DFT results

crystal, symmetry, theory, lowest zone-center optical phonon frequency (negative if imaginary) [cm⁻¹]
Sn2Pb2SSe3, P4mm, DFT-PBEsol, 24.70